Simulation summary

unsupported (101) nanosheet comprising 8 cationic layers of orthorhombic Pca21-HfO2, polar axis [001], H2O-covered surfaces (5 H2O/36 Å² each) by PBEsol on r2SCAN+rVV10 geometries (remark: not checked against measurements; includes the effect of the field from its faces' net charge) -> energy relative to the bulk monoclinic (P21/c) phase and free H2O at 0 K -149.0 meV per cation